First-principles data

RuWO$_{5}$ [I4mm], [100], [001] shear strain component = +0.75% by DFT-PBE → near-Fermi-level density of states (DOS, window half-width ≈ 0.2 eV) 0.718 states/eV per atom, maximum spin magnetic moment on a single atom 0.000 μB
anatase-type SnO$_{2}$ [I4$_{1}$/amd] by DFT-PBE → hole conductivity effective mass (directional harmonic mean) 3.723 m₀
ordered Mg$_{0.25}$Cd$_{0.25}$Zn$_{0.5}$O [R3m], -1.5% equibiaxial strain in (0001) by DFT-PBE → m$_{e}$* 0.16 m₀
MgPbO3 [Pnma], at 5 GPa by PBEsol+SOC (remark: doubtful: it includes the strain energy of another functional's geometry) → enthalpy relative to the R3c phase 105.6 meV/atom
Sr2ZrHfO6 [P4/mmm], at 4 GPa by DFT-PBEsol (remark: doubtful) → hole conductivity effective mass (directional harmonic mean) 1.201 m₀
YNbO$_{4}$ [P-4m2], under 8 GPa by DFT-r2SCAN → theoretical direct band gap 2.609 eV; vs observed: YNbO4 (C2/c) at ambient pressure: optical gap 4.3 eV (luminescence excitation spectrum)
anti-Ruddlesden-Popper Sr$_{4}$Sb$_{2}$O by MACE-MPA-0 (machine-learned potential) → bulk modulus 41 GPa
Sc2BN3 [P-3m1] by DFT-PBE → lowest zone-center optical phonon frequency (negative if imaginary) -519.2 cm⁻¹
NbRuCoAl [P4mm], +2% strain applied along the [001] axis by SevenNet-0 (machine-learned potential) (remark: doubtful: it relaxed to a cell whose proportions differ from the given one's by over 8%) → cell volume per atom 13.9 Å3/atom
ordered In$_{0.5}$Ga$_{0.5}$AlO$_{3}$ [Cm] by MACE-MPA-0 (machine-learned potential) → E$_{f}$ -2.46 eV/atom
TaNb3O8 [C2/m] by MACE-MPA-0 (machine-learned potential) (remark: without LO-TO splitting) → ω$_{max}$(Γ) 615 cm⁻¹
FeSO4 [Pnma], +3% uniaxial strain along [001] by DFT-PBEsol → distance from sulfur to the furthest atom in its first coordination sphere 1.513 Å, average strain perpendicular to the loading direction -0.859 %